{"compound": "the reaction AlHI2* → AlI2* + H* on Al/Cu-terminated η2-CuAl(001) (axes b < c < a)", "method": "rev-vdW-DF2", "Al-H distance in the transition state (breaking bond) [Å]": 2.80, "magnitude of the transition state's imaginary frequency (rigid slab) [cm-1]": 354, "net Bader charge on the adsorbate in the transition state [e]": -0.79, "zero-point correction to the forward barrier [eV]": -0.07}
{"compound": "reaction AlH2(N(CH3)2)* → AlH(N(CH3)2)* + H* on Al/Cu-terminated θ-CuAl2(101)", "method": "rev-vdW-DF2", "Al-H distance in the transition state (breaking bond) [Å]": 1.96, "magnitude of the transition state's imaginary frequency (rigid slab) [cm-1]": 232, "net Bader charge on the adsorbate in the transition state [e]": -0.48, "zero-point correction to the forward barrier [eV]": -0.06}
{"compound": "surface reaction AlH(CH₃)₂* → Al(CH₃)₂* + H* over Al₃Sc(111) (Al/Sc termination) at an acac coverage of 2.5 per nm²", "system": "2.03 nm² cell, acac: acetylacetonate", "method": "rev-vdW-DF2", "remark": "the layer rearranges into a higher form than its reference, and a lower one may exist", "Al-H distance in the transition state (breaking bond) [Å]": 2.12, "magnitude of the transition state's imaginary frequency (rigid slab) [cm-1]": 224, "net Bader charge on the adsorbate in the transition state [e]": -0.84, "zero-point correction to the forward barrier [eV]": -0.06}
{"compound": "AlH(N(CH₃)₂)* → Al(N(CH₃)₂)* + H* on the Al/Ru-terminated RuAl(110) surface", "method": "rev-vdW-DF2", "Al-H distance in the transition state (breaking bond) [Å]": 2.50, "magnitude of the transition state's imaginary frequency (rigid slab) [cm-1]": 388, "net Bader charge on the adsorbate in the transition state [e]": 0.85, "zero-point correction to the forward barrier [eV]": -0.05}